In4PdLa in P2_1/m, no. 11, Cd_{In} center (6-fold site), 1 in 16
functional: GGA-PBEsol
density of electronic states g(E) within roughly 0.4 eV on either side of the Fermi level: 0.361 states/eV per atom

In8Y2LaCa in R3m, no. 160
functional: GGA-PBEsol
density of electronic states g(E) within roughly 0.4 eV on either side of the Fermi level: 0.585 states/eV per atom
mixing enthalpy with respect to R3m CaY3In8 and R3m CaLa3In8: 8.187 meV per atom

Fe5Ir4 in I4/mmm
functional: mBEEF
remark: not the ground state
density of electronic states g(E) within roughly 0.4 eV on either side of the Fermi level: 0.973 states/eV per atom
spin polarisation in the vicinity of the Fermi level: -5.70 %
largest atomic spin magnetic moment: 3.013 μB

Hf4SbAs2P in P-6m2, no. 187
functional: r²SCAN+SOC
density of electronic states g(E) within roughly 0.4 eV on either side of the Fermi level: 0.279 states/eV per atom

Sc2IrCo3 in R-3m
functional: GGA-PBEsol
density of electronic states g(E) within roughly 0.4 eV on either side of the Fermi level: 1.233 states/eV per atom

Al4Au3La2Ge in P-4m2, no. 115, V_{Al}⁰ center (site 2 of 3), 30-atom cell
functional: BEEF-vdW
density of electronic states g(E) within roughly 0.4 eV on either side of the Fermi level: 0.498 states/eV per atom

IrFeHf2 in P4/mmm, no. 123
functional: MS-PBEl
density of electronic states g(E) within roughly 0.4 eV on either side of the Fermi level: 0.558 states/eV per atom
spin polarisation in the vicinity of the Fermi level: 33.37 %
largest atomic spin magnetic moment: 1.352 μB

SrPtZn in Pnma
functional: r²SCAN
density of electronic states g(E) within roughly 0.4 eV on either side of the Fermi level: 0.331 states/eV per atom

Cu2V3 in I4/mmm, no. 139
functional: r²SCAN
density of electronic states g(E) within roughly 0.4 eV on either side of the Fermi level: 0.727 states/eV per atom

Ni4CrZr in F-43m, no. 216
functional: HSE06
remark: not the ground state
density of electronic states g(E) within roughly 0.4 eV on either side of the Fermi level: 0.441 states/eV per atom
spin polarisation in the vicinity of the Fermi level: -8.21 %
largest atomic spin magnetic moment: 3.916 μB

Ga4CuPt3Y2 in P-4m2, no. 115
functional: HSE12s
density of electronic states g(E) within roughly 0.4 eV on either side of the Fermi level: 0.442 states/eV per atom

MnTi5Cr2Zr4 in Amm2, no. 38
functional: GGA-PBEsol
density of electronic states g(E) within roughly 0.4 eV on either side of the Fermi level: 1.420 states/eV per atom
G_VRH: 17.25 GPa
E_VRH: 49.54 GPa
highest Γ-point phonon frequency of the simulation cell: 301.2 cm⁻¹
mixing enthalpy with respect to P63/mmc Zr2CrMn3 and P63/mmc Zr2CrTi3: -2.703 meV per atom
ν (Hill average): 0.436